Simulation summary

formula; symmetry; case; theory; remark; result
magnesium lead tin telluride MgPb₂SnTe₄; P2/m, no. 10; -; optB88-vdW; doubtful: it includes the strain energy of another functional's geometry; enthalpy of formation -0.52 eV per atom
Sn2ZnS3; I4/mmm; -; HSE06; doubtful; calculated minimum vertical band gap 1.319 eV
La3Pd4Zn4; Immm; -; PBEsol; -; volume per atom 19.8 A^3/atom
HfMo2O8; P-3m1; -; sX-LDA; -; CBM effective mass 0.82 m_e
Mn₂Zr₂CGe₂; I4/mmm, no. 139; -; PBEsol; -; "elastic stiffness c44 74.38 GPa; isotropic Poisson ratio (VRH) 0.252; longitudinal sound velocity v_l (polycrystalline) 6.488 km s⁻¹; transverse sound velocity v_t of the polycrystalline aggregate 3.734 km s⁻¹; Debye temperature from elastic wave velocities 511.2 K"
C₈H₂₀Cl₄Se₂Sn; P2₁/c, no. 14; at 1 GPa; DD-RSH-CAM; -; calculated band gap 5.33 eV
CSe₂; P4₂/mnm, no. 136; at 4.5 GPa; HSE06+D3; -; calculated band gap 1.89 eV
BaZn2As2; P-3m1; +1% biaxial strain in the (0001) plane; TPSSh; -; "calculated minimum vertical band gap 0.823 eV; median of the energy distribution of optical transitions 3.886 eV"
intermetallic Co₄Ga; I4/m, no. 87; -; LDA; -; volume per atom 10.4 A^3/atom
intermetallic MoRu₄Al₃; P4/mmm, no. 123; -; HISS; -; lowest zone-center optical phonon frequency (negative if imaginary) 175.5 1/cm
KPH; P1, no. 1; -; PBEsol; doubtful; harmonic mean of the directional hole effective masses 1.783 m_e
Zr3NbTi2Ge4; Amm2; +1.6% biaxial strain in the (100) plane; r2SCAN; -; volume per atom 18.2 A^3/atom